* amorphous mixed oxide of indium, gallium and zinc in the atomic proportions 3:1:1, O atom (neighbours In at 2.09 Å (which has 5 O), In at 2.12 Å (5 O), In at 2.12 Å (5 O); 2.35 Å from the defect) at an O vacancy (charge 0; the missing O was bonded to 3 In and 1 Ga; nearest metals In at 1.7 Å, Ga at 1.7 Å, In at 2.6 Å, In at 2.8 Å and In at 3.5 Å): r2SCAN ΔSCF (remark: not checked against measurements; a learned potential made the glass) O 1s XPS binding energy shift vs. the mean over O atoms in the defect-free film -0.21 eV
* indium phosphide (F4̄3m), uniaxial strain ⊥ (100), zero transverse strain: PBEsol true stress σ at a tensile strain of 1.2% 1.12 GPa, true stress σ at a tensile strain of 3% 2.74 GPa, true stress σ at a tensile strain of 6% 5.29 GPa, true stress σ at a tensile strain of 9% 7.62 GPa, true stress σ at a tensile strain of 12% 9.73 GPa, true stress σ at a tensile strain of 15% 11.6 GPa